## tetragonal MgZrPd$_2$Sb$_2$ (I$\bar{4}$2d), at T = 300 K
r²SCAN results
cubic forces at classical thermal displacements percent of harmonic: 16
four phonon percent of heat carrying phonons scattering: 4
tunnelling percent of conductivity: 2

## tetragonal thorium nitride bromide (P4/nmm), at T = 300 K
r2SCAN+rVV10 results
lattice thermal conductivity (a): 11 W/(m K)
lattice thermal conductivity (b): 11 W/(m K)
lattice thermal conductivity (c): 1.5 W/(m K)

## rhombohedral CuSiAsS (R3m)
r²SCAN results
elastic constant (C11): 155 GPa
elastic constant (C12): 58.2 GPa
elastic constant (C13): 41.8 GPa
elastic constant (C33): 170 GPa
elastic constant (C44): 39.0 GPa
elastic constant (C14): -12.3 GPa

## h-indium manganite (P6$_3$cm), at T = 300 K
r2SCAN+U results
cubic forces at classical thermal displacements percent of harmonic: 16
four phonon percent of heat carrying phonons scattering: 12
tunnelling percent of conductivity: 13

## monoclinic Ba$_3$Mg$_2$As$_4$ (C2/m), at T = 600 K
r2SCAN+rVV10 results
median free path (heat carriers): 12 nm
median speed (heat carriers): 2.0 km/s
median lifetime (heat carriers): 4.9 ps

## β-PbO (Pbcm)
r²SCAN results
rms displacement along one axis (O, 0 K): 6.1 pm
rms displacement along one axis (O, 300 K): 11.4 pm
rms displacement along one axis (Pb, 0 K): 3.5 pm
rms displacement along one axis (Pb, 300 K): 11.1 pm

## covellite copper monosulfide (P6$_3$/mmc)
HSE06 with spin–orbit coupling results
undoped Seebeck coefficient (300 K): 4 μV/K
undoped Seebeck coefficient (600 K): 9 μV/K
undoped Seebeck coefficient (900 K): 15 μV/K

## Cu2SiS3 (Cmc21)
r²SCAN results
remark: signs depend on the cell's orientation
electrons' part of the Pockels coefficient (r51): 0.54 pm/V
electrons' part of the Pockels coefficient (r33): 0.06 pm/V
electrons' part of the Pockels coefficient (r13): 0.58 pm/V
electrons' part of the Pockels coefficient (r42): 0.04 pm/V
electrons' part of the Pockels coefficient (r23): 0.04 pm/V